{"formula": "gaseous tBu-amd", "case": "name: the neutral radical of the N,N'-di-tert-butylacetamidinato ligand", "xc": "binary-encounter-Bethe (BEB) theory on Hartree-Fock orbitals with an ωB97M-V threshold", "remark": "not checked against measurements", "electron-impact ionization rate coefficient (Maxwellian electrons, kT = 2 eV) [m³/s]": 4e-16, "electron-impact ionization rate coefficient (Maxwellian electrons, kT = 3 eV) [m³/s]": 3.8e-15, "electron-impact ionization rate coefficient (Maxwellian electrons, kT = 5 eV) [m³/s]": 2.9e-14, "electron-impact ionization rate coefficient (Maxwellian electrons, kT = 10 eV) [m³/s]": 1.7e-13}
{"formula": "gaseous SiH2Br", "case": "name: bromosilyl radical", "xc": "binary-encounter-Bethe (BEB) theory on Hartree-Fock orbitals with an ωB97M-V threshold", "remark": "not checked against measurements", "electron-impact ionization rate coefficient (Maxwellian electrons, kT = 2 eV) [m³/s]": 3.5e-16, "electron-impact ionization rate coefficient (Maxwellian electrons, kT = 3 eV) [m³/s]": 2.5e-15, "electron-impact ionization rate coefficient (Maxwellian electrons, kT = 5 eV) [m³/s]": 1.4e-14, "electron-impact ionization rate coefficient (Maxwellian electrons, kT = 10 eV) [m³/s]": 6.7e-14}